First-principles data

decomposition of adsorbed Al(Me-amd)I2 into adsorbed Al(Me-amd)I and one iodine adatom on the Al/Sc-terminated (111) surface of Al3Sc, Me-amd: N,N'-dimethylacetamidinate
functional: r²SCAN+rVV10//rev-vdW-DF2
remark: the same calculation in rev-vdW-DF2 missed its lab check; an adsorbate has partly split
activation barrier from the adsorbed reactant: 0.13 eV